First-principles data

According to r2SCAN+rVV10, CuAlS2(101) with an InGaN2(100) [wurtzite (11-20)] overlayer has a work of separation of 1.39 J/m^2, a shortest nearest-neighbour distance across the interface of 1.84 Å and an interface dipole of -0.906 eV.
According to r2SCAN+rVV10, Cc Ga2Se3(010) on Fm-3m HgF2(110) has a work of separation of 1.39 J/m^2, a shortest nearest-neighbour distance across the interface of 1.83 Å and an interface dipole of -0.208 eV.
According to r2SCAN+rVV10, Cu2ZnGeTe4(001) with a Ni3Sn4(001) overlayer (remark: this method failed a lab check: work of separation) has a work of separation of 1.32 J/m^2.
According to r2SCAN+rVV10, Cu(110) with a TaTe2(20-1) overlayer, fit 3 has a work of separation of 1.23 J/m^2, a shortest nearest-neighbour distance across the interface of 2.57 Å and a contact potential difference Φ(TaTe2) − Φ(Cu) of 0.299 eV.
According to r2SCAN+rVV10, ZrOS(100) with an orthorhombic perovskite BaTiO3(100) overlayer, fit 2 has a work of separation of 2.16 J/m^2, a shortest nearest-neighbour distance across the interface of 1.97 Å and an interface dipole of 0.240 eV.
According to r2SCAN+rVV10, InF3(01-12) with a BeTe(110) overlayer has a work of separation of 1.07 J/m^2, a shortest nearest-neighbour distance across the interface of 1.51 Å and an interface dipole of 0.285 eV.
According to r2SCAN+rVV10, PrSF(001) with a SrRuO3(010) overlayer (remark: this method failed a lab check: work of separation) has a work of separation of 1.99 J/m^2.
At the r2SCAN+rVV10 level, P63/mmc Cd(0001) on P-3m1 TiTe2(0001) shows a work of separation of 0.609 J/m^2, a shortest nearest-neighbour distance across the interface of 3.04 Å and a contact potential difference Φ(Cd) − Φ(TiTe2) of -1.08 eV.